Computed values

Compound, Symmetry, Functional, Result
PZT 50/50, Pmm2, rev-vdW-DF2, calculated band gap Eg 2.25 eV
In4Ga4As7Sb, Amm2, PET-OMat-S (machine-learned potential), modulus of rigidity (Hill average) 28.01 GPa; VRH Young's modulus 71.10 GPa